Task: estimate the GGA-PBEsol result for ordered Sc0.5In0.5N [C2/m].
Answer: min. internuclear distance 2.189 Å

Q: What does GGA-PBEsol give for Ni2ScLuSb2(11-20) [R3m] (film thickness 4.3 Å)?
A: The ionization potential is 3.7 eV.

Q: What does GGA-PBE give for TiHfSi2O8 [I-4m2]?
A: The cell length a is 6.501 Å, the lattice parameter c is 5.964 Å, the density is 5.409 g/cm³, the mean nearest-neighbour (NN) spacing is 1.710 Å and the mean nearest-neighbour (NN) distance of silicon for a coordination number of 4 is 1.637 Å.

Task: estimate the r²SCAN+rVV10 result for the (0001) surface of Fe2O3 [R-3c] (4.4 Å film) (remark: doubtful).
Answer: workfunction 4.1 eV
When it is measured, the work function is 5.4 eV (α, single crystal, (0001) face, polished and annealed).

Q: What does GGA-PBEsol give for GeSi13 [P1]?
A: The cell length a is 3.859 Å, the cell parameter along the b axis is 6.673 Å and the lattice parameter c is 11.55 Å.

Task: estimate the LDA result for a neutral H interstitial in AlN [F-43m] (54-atom cell) (remark: doubtful).
Answer: net μ_spin per cell 0.094 μ_B and largest local magnetic moment (spin contribution) 0.003 μ_B

Q: What does PBE+D3(BJ) give for a freestanding sheet of Bi2Sb2Se3TeS2 [Pm] (2-layer) (remark: doubtful)?
A: The conduction band minimum below the vacuum level is 5.0 eV.

Q: What does LDA give for the (001) surface of MnGe [P213] (9.4 Å film)?
A: The magnetic moment per atom is 0.8 μB/atom.

Task: estimate the MACE-MPA-0+D3(BJ) (machine-learned potential) result for TiGeSi2N4O2 [P1].
Answer: Hill-averaged shear modulus G_H 47.20 GPa, aggregate Young's modulus Y (VRH) 110.4 GPa, Γ-point frequency of the computational cell's topmost phonon branch 867.2 cm⁻¹, ΔH_mix relative to GeSiN2O (Cc) and TiSiN2O (Cc) 24.97 meV per atom, VRH Poisson's ratio 0.170 and longitudinal wave speed c_L in a polycrystal 5.952 km/s

Task: estimate the r²SCAN+D3(BJ)-ATM result for the neutral point defect V_Mg in double perovskite WMgSr2O6 [I4/m] (40-atom supercell).
Answer: net μ_spin per cell 2 μ_B and largest local magnetic moment (spin contribution) 0.187 μ_B

Q: What does GGA-PBEsol give for Bi2Mg2Eu(0001) [P-3m1] (film thickness 15.3 Å)?
A: The surface formation energy is 0.6 J/m2.

Q: What does RPBE give for HgRbF3 [Pm-3m]?
A: The longitudinal wave speed c_L in a polycrystal is 3.686 km/s, the aggregate shear-wave velocity V_S is 1.720 km/s and the Debye temperature derived from elastic moduli is 211.6 K.

Q: What does SevenNet-0 (machine-learned potential) give for GaHgScO4(11-20) [R3m] (film thickness 5.0 Å)?
A: The surface formation energy is 0.4 J/m2.

Q: What does LDA give for the (100) surface of HfZrO4 [Pmmn] (7.2 Å film) (remark: doubtful: it includes the strain energy of another functional's geometry)?
A: The surface formation energy is 1.3 J/m2.

Task: estimate the revPBE result for Hg2PBr(11-20) [R3m] (film thickness 8.6 Å).
Answer: calculated bandgap 1.6 eV

Task: estimate the r²SCAN result for the neutral point defect O_i in Sn3Si4 [Cm] (42-atom supercell).
Answer: DOS near E_F (about ±0.4 eV) 0.123 states/eV per atom